{"formula": "silicon", "sg": "Fd-3m", "case": "W_i at the core of the undissociated screw dislocation, Burgers vector 1/2⟨110⟩, line along ⟨110⟩, core structure: glide set, reconstructed with a double period, one defect per 15.4 Å of line", "xc": "r2SCAN", "shortest interatomic distance from W in the bulk crystal (charge state 0) [Å]": 2.44, "Löwdin atomic charge on W in the bulk (q = 0) [e]": 0.04, "defect-induced volume change upon relaxation in the bulk, charge 0 [Å³]": 2.5}